| formula | case | theory | remark | result |
|---|---|---|---|---|
| native oxide of Co metal (wurtzite CoO(0001) model, 5.7 bridging OH groups per nm²) | reaction Ru(tmm)(CO)3 → C7H5O3Ru* + H* (by C-H scission, and then H2O leaves to the gas; Ru(tmm)(CO)3 = tricarbonyl(trimethylenemethane)ruthenium) at a full inhibitor layer of acetylacetone (enol) (bound by Hacac + OH* → C5H7O2* + H2O; 2.8 per nm²), 1.40 nm² cell, gas at 10 Pa | transition-state theory on optB88-vdW//r2SCAN+rVV10 | not checked against measurements; this method nearly closes the oxide's gap; with estimated vibrations | log10 of the site-normalized net reaction rate in s⁻¹ at 150 °C, with competing channels neglected -21.4; log10 of the site-normalized net reaction rate in s⁻¹ at 250 °C, with competing channels neglected -16.8; log10 of the site-normalized net reaction rate in s⁻¹ at 350 °C, with competing channels neglected -13.6 |
| β-Si3N4(0001) surface terminated with 6.0 OH nm⁻² and 6.0 NH nm⁻² | reaction O-[C3H9Si]* + MoO2Cl2 → O-MoOCl2(O[C3H9Si])* at a full inhibitor layer of (dimethylamino)trimethylsilane (bound by SiMe3(NMe2) + H* → SiC3H9* + C2H7N; 2.0 per nm²), less one molecule per cell,, 1.50 nm² cell, gas at 10 Pa | transition-state theory on rev-vdW-DF2//r2SCAN+rVV10 | not checked against measurements; an unconfirmed saddle; the slab has a lower form; with estimated vibrations | log10 of the site-normalized net reaction rate in s⁻¹ at 250 °C, with competing channels neglected -19.1; log10 of the site-normalized net reaction rate in s⁻¹ at 400 °C, with competing channels neglected -14.8; log10 of the site-normalized net reaction rate in s⁻¹ at 550 °C, with competing channels neglected -12.1 |
| methylated amorphous SiO2 as a model for SiOCH, with 2.8 Si–CH3 nm⁻² and 1.4 OH nm⁻² | reaction O-H* + RuCp2 → O-Ru(C5H5)* + CpH (RuCp2 = bis(cyclopentadienyl)ruthenium) at a full inhibitor layer of (dimethylamino)trimethylsilane (bound by SiMe3(NMe2) + H* → SiC3H9* + C2H7N; 0.7 per nm²), 1.45 nm² cell, gas at 10 Pa | transition-state theory on ωB97M-V//r2SCAN+rVV10 | not checked against measurements; one patch of a glass that a learned potential made; the slab may have a lower form; with estimated vibrations | log10 of the site-normalized net reaction rate in s⁻¹ at 150 °C, with competing channels neglected -26.1; log10 of the site-normalized net reaction rate in s⁻¹ at 250 °C, with competing channels neglected -21.1; log10 of the site-normalized net reaction rate in s⁻¹ at 350 °C, with competing channels neglected -17.8 |
| amorphous Al2O3 with 7.2 OH per 100 Å² of surface | reaction [C2F3O2]* + Mo(CO)6 → [C2F3O2]Mo(CO)5* + CO at a full inhibitor layer of CF3COOH (bound by CF3COOH + OH* → C2O2F3* + H2O; 3.6 per nm²), 1.11 nm² cell, gas at 10 Pa | transition-state theory on rev-vdW-DF2//r2SCAN+rVV10 | not checked against measurements; an unconfirmed saddle; one patch of a glass that a learned potential made; the separated products may be too high; the slab has a lower form; with estimated vibrations | log10 of the site-normalized net reaction rate in s⁻¹ at 150 °C, with competing channels neglected -14.8; log10 of the site-normalized net reaction rate in s⁻¹ at 250 °C, with competing channels neglected -11.9; log10 of the site-normalized net reaction rate in s⁻¹ at 350 °C, with competing channels neglected -10.0 |
| amorphous TiO2 with 4.1 OH per nm² | reaction [C4H11O3P]* + Ru(tmm)(CO)3 → [C4H11O3P]Ru(tmm)(CO)2* + CO (Ru(tmm)(CO)3 = tricarbonyl(trimethylenemethane)ruthenium) at a full inhibitor layer of butylphosphonic acid (bound by BuPO3H2 + OH* → PC4H10O3* + H2O; 3.4 per nm²), 1.46 nm² cell, gas at 10 Pa | transition-state theory on r2SCAN+rVV10 | not checked against measurements; an unconfirmed saddle; one patch of a glass that a learned potential made; the separated products may be too high; with estimated vibrations | log10 of the site-normalized net reaction rate in s⁻¹ at 150 °C, with competing channels neglected -14.0; log10 of the site-normalized net reaction rate in s⁻¹ at 250 °C, with competing channels neglected -11.5; log10 of the site-normalized net reaction rate in s⁻¹ at 350 °C, with competing channels neglected -9.8 |
| amorphous HfO2 with 6.7 OH per nm² | reaction MoCl5 → MoCl4* + Cl* at a full inhibitor layer of butylphosphonic acid (bound by BuPO3H2 + OH* → PC4H10O3* + H2O; 3.3 per nm²), 1.19 nm² cell, gas at 10 Pa | transition-state theory on optB88-vdW//r2SCAN+rVV10 | not checked against measurements; an unconfirmed saddle; one patch of a glass that a learned potential made; the product can fall back, so it assumes a further step that takes 1 s; with estimated vibrations | log10 of the site-normalized net reaction rate in s⁻¹ at 250 °C, with competing channels neglected -12.0; log10 of the site-normalized net reaction rate in s⁻¹ at 400 °C, with competing channels neglected -12.4; log10 of the site-normalized net reaction rate in s⁻¹ at 550 °C, with competing channels neglected -12.7 |
| native oxide of tungsten, modeled as amorphous WO3 with 4.1 OH per nm² | reaction O-H* + Mo(NtBu)2(NMe2)2 → O-Mo(NtBu)(NHtBu)(NMe2)2* (Mo(NtBu)2(NMe2)2 = bis(tert-butylimido)bis(dimethylamido)molybdenum), 1.46 nm² cell, gas at 10 Pa | transition-state theory on HSE06-D3(BJ)//r2SCAN+rVV10 | r2SCAN+rVV10 missed its lab check on sticking probabilities; no saddle was found; one patch of a glass that a learned potential made; the product can fall back, so it assumes a further step that takes 1 s; with estimated vibrations | log10 of the site-normalized net reaction rate in s⁻¹ at 150 °C, with competing channels neglected 4.1; log10 of the site-normalized net reaction rate in s⁻¹ at 250 °C, with competing channels neglected 0.5; log10 of the site-normalized net reaction rate in s⁻¹ at 350 °C, with competing channels neglected -2.4; log10 of the site-normalized net reaction rate in s⁻¹ at 450 °C, with competing channels neglected -4.5 |
| amorphous Ta2O5 with 4.7 OH per 100 Å² of surface | reaction O-H* + MoO2Cl2 → O-MoOCl2(OH)* at a full inhibitor layer of bis(dimethylamino)dimethylsilane (bound by SiMe2(NMe2)2 + H* → SiC4H12N* + C2H7N; 3.1 per nm²), less one molecule per cell,, 1.27 nm² cell, gas at 10 Pa | transition-state theory on optB88-vdW//r2SCAN+rVV10 | not checked against measurements; one patch of a glass that a learned potential made; other bonds change too; the product can fall back, so it assumes a further step that takes 1 s; the slab has a lower form; with estimated vibrations | log10 of the site-normalized net reaction rate in s⁻¹ at 250 °C, with competing channels neglected -6.4; log10 of the site-normalized net reaction rate in s⁻¹ at 400 °C, with competing channels neglected -8.0; log10 of the site-normalized net reaction rate in s⁻¹ at 550 °C, with competing channels neglected -9.1 |